The (010) face of C3 Nb2 Ti1 in C2/m (thickness t = 9.3 Å) was studied in SevenNet-l3i5 (machine-learned potential), where its surface energy γ equals 2.64 J/m2.

Within PET-OMat-S (machine-learned potential), the (100) face of Co1 Ge2 in C2/m (thickness t = 10.8 Å) is found to have a surface energy γ of 1.01 J/m2.